Simulation summary

Q: What does r2SCAN give for Ta4Nb3Mo (#123) (remark: metallic, and in good metals electrons carry most of the heat)?
A: The electronic thermal conductivity κe at room temperature estimated using the Wiedemann-Franz law is 41 W m⁻¹ K⁻¹, the B/G is 3.96, the longitudinal acoustic velocity is 4.54 km/s, the shear wave velocity is 1.97 km/s, the average speed of sound is 2.23 km/s, the Debye temperature θD is 255 K and the κph,min is 0.70 W m⁻¹ K⁻¹.